Simulation summary

- ScFClI (R3m): HSE06+D3(BJ) formation enthalpy -2.6 eV atom⁻¹
- ZnB₂GeO₆ (R-3): HSE06 formation enthalpy -2.1 eV atom⁻¹
- BiAsO4 (I41/a): LDA formation enthalpy -1.6 eV atom⁻¹ [experiment: BiAsO4 (phase not stated): formation enthalpy = -795.21 kJ/mol (298.15 K)]
- ZrNb2N3 (P-6m2): HSE06 formation enthalpy -1.4 eV atom⁻¹
- MgGa₂S₃Se (P1): MS-PBEl (remark: doubtful: the cell isn't fully relaxed) formation enthalpy -0.9 eV atom⁻¹
- LiCd₂InTe₂Se₂ (Fmm2): PBEsol formation enthalpy -0.6 eV atom⁻¹
- Cu2InGaO4 (C2/m): LDA formation enthalpy -1.4 eV atom⁻¹
- RhB₂ (Pmmn): PET-MAD-S 1.6 (machine-learned potential) formation enthalpy -0.2 eV atom⁻¹
- IrGe₂ (Fm-3m): MACE-MPA-0 (machine-learned potential) formation enthalpy -0.2 eV atom⁻¹
- BaZrP₂ (R-3m): PET-OMAD-S (machine-learned potential) formation enthalpy -1.2 eV atom⁻¹
- Ga2AlP3 (Pmm2): LDA (remark: doubtful: it includes the strain energy of another functional's geometry) formation enthalpy -0.5 eV atom⁻¹
- laitakarite (Bi₄Se₂S): rVV10 formation enthalpy -0.3 eV atom⁻¹
- Hf₄PtPd (P4/mmm): r2SCAN formation enthalpy -0.7 eV atom⁻¹
- CuGa₃Bi₂Se₂ (P-4m2): vdW-DF3-opt1 formation enthalpy -0.1 eV atom⁻¹
- SrAl₂SnO₆ (R3): HSE06 formation enthalpy -2.6 eV atom⁻¹
- Zn₂Sn (Fm-3m): r2SCAN formation enthalpy 0.2 eV atom⁻¹
- Ti₂MoNi (P4/mmm): r2SCAN formation enthalpy -0.3 eV atom⁻¹
- RbKAgAs (P21/m): HSE06 formation enthalpy -0.4 eV atom⁻¹
- La₃SnP₄ (Pm-3m): PBEsol formation enthalpy -1.1 eV atom⁻¹
- SrRh₂Zn (R-3m): r²SCAN+D3(BJ)-ATM formation enthalpy -0.3 eV atom⁻¹
- BaMg₂PtAu (I4mm): PBEsol formation enthalpy -0.7 eV atom⁻¹
- TiNbGe (Pmm2): WC (remark: doubtful: it includes the strain energy of another functional's geometry) formation enthalpy -0.6 eV atom⁻¹
- ordered WSe₀.₅STe₀.₅ (P1): HSE06+D3(BJ) formation enthalpy -0.7 eV atom⁻¹
- Cs₂H₄AsP (Imm2): PET-OMat-S+D3(BJ) (machine-learned potential) formation enthalpy -0.3 eV atom⁻¹